Calculated properties

We ran DFT-PBEsol on perovskite BaZrO3 with 1 Zn for Zr and 2 Nb for Zr in 8 formula units (lowest arrangement found, stress-free, space group P4/m, pseudocubic axes a ≤ b ≤ c, single domain at 0 K and fixed strain) (remark: the same calculation in r2SCAN+rVV10 missed its lab check) and found that its mean zero-frequency dielectric permittivity ε(0) is 81.5, its static dielectric constant along a is 72.1, its static relative permittivity along the b axis is 86.2 and its total (ionic + electronic) dielectric constant in the c direction is 86.2.
We ran DFT (r2SCAN) on Al replacing Zn neighboring Cu replacing Zn in ZnO (most stable geometry for each charge state) (remark: not checked against measurements) and found that its lowest principal value of the elastic dipole tensor for q = +1, EF = E_VBM (positive = expansive) is -3.2 eV, its middle eigenvalue of the elastic dipole tensor, charge state +1, EF at the valence band maximum (positive for lattice expansion) is -1.3 eV and its largest principal value of the elastic dipole tensor in charge state +1 with the Fermi level at the VBM (positive for lattice expansion) is -0.6 eV.